monoclinic NaLiCs2S2 (space group C2/m) by MS-PBEl (remark: doubtful) => harmonic mean of the directional hole effective masses 1.490 mₑ
rhombohedral CsNa2Au3Bi2 (space group R-3m) by LAK (remark: doubtful: it relaxed to a cell whose proportions differ from the given one's by over 8%) => harmonic mean of the directional hole effective masses 0.265 mₑ
trigonal InAl3As3Sb (space group P3m1) by r2SCAN => harmonic mean of the directional hole effective masses 0.247 mₑ
tetragonal K4Sr4AsPBi2 (space group I4mm) by r²SCAN+SOC (remark: doubtful) => harmonic mean of the directional hole effective masses 1.069 mₑ
orthorhombic NbVO5 (space group Ama2) by r2SCAN (remark: doubtful) => harmonic mean of the directional hole effective masses 3.275 mₑ
trigonal CsScS2O8 (space group P-3m1) by PBEsol (remark: doubtful) => harmonic mean of the directional hole effective masses 3.052 mₑ
monoclinic InGa2Al2P3Sb2 (space group Cm) by r2SCAN => harmonic mean of the directional hole effective masses 0.291 mₑ, highest phonon frequency at q = 0 for the cell used in the calculation 409.5 cm-1, Ga3Al2P3Sb2–In3Al2P3Sb2 mixing energy (Imm2 endmembers as reference) 13.21 meV atom⁻¹
monoclinic Cd3PFI2 (space group Pm) by optB88-vdW (remark: doubtful) => harmonic mean of the directional hole effective masses 0.295 mₑ
Pb2SiS4 (space group P21/m) by PBEsol (remark: doubtful: two programs disagree under PBEsol) => harmonic mean of the directional hole effective masses 0.545 mₑ
K2MgSnS4 (space group I-42m) by LDA => harmonic mean of the directional hole effective masses 1.000 mₑ
AuPbCl3 (space group Pm) by r2SCAN (remark: doubtful) => harmonic mean of the directional hole effective masses 2.655 mₑ
tetragonal Rb3CdH5 (space group I4/mcm) by mBEEF => harmonic mean of the directional hole effective masses 1.570 mₑ